First-principles data

Task: estimate the r2SCAN result for a (310)-oriented surface of Nb5Si3 (pentaniobium trisilicide) in I4/mcm.
Answer: surface energy γ 2.57 J m-2